First-principles data

[HSE] NiAgO2, film, in (100) orientation,, ≈10-Å-thick layer with the outermost O substituted by S, indices in the ordered crystal's lattice basis (remark: doubtful): ionization potential = 5.7 eV
[SevenNet-l3i5 (machine-learned potential)] cubic RuMn7Ta4Hf4 in P-43m: transverse speed of sound in a polycrystal = 1.151 km/s, elastic Debye temperature = 157.1 K
[AM05] B2 AlNi, substitutional Ag impurity at the Ni site, substitution level 1/16: substitution energy = 1.6 eV
[MACE-MPA-0 (machine-learned potential)] tetragonal Ga6AuAgTi8 in I4/mmm: volume = 16 Å³/atom
[HSE] tetragonal Pd2YMg in P4/mmm: density of states within about 0.4 eV of the Fermi level = 0.338 states/eV per atom
[HSE] tetragonal W3CrAg2Sc2O16 in P-4m2: density = 5.940 g/cm³, mean distance to the nearest neighbour = 1.828 Å, lattice constant a = 7.199 Å, lattice constant c = 6.286 Å, mean distance from Cr to its 4 nearest neighbours = 1.635 Å, mean distance from W to its 4 nearest neighbours = 1.781 Å
[r²SCAN] tetragonal ZnTi4 in I4/mmm, substitutional Ta impurity at the Ti site (next to 12 Ti), substitution level 1/20: lattice constant a = 2.895 Å, lattice constant c = 19.80 Å, mean distance from the doped site to its 12 nearest neighbours = 2.911 Å, change in volume per atom = 0.087 %
[TM] orthorhombic Co3RuSi8 in Fmmm, substitutional Au impurity at the Co site (site 2 of 2), substitution level 1/6: density of states within about 0.4 eV of the Fermi level = 0.344 states/eV per atom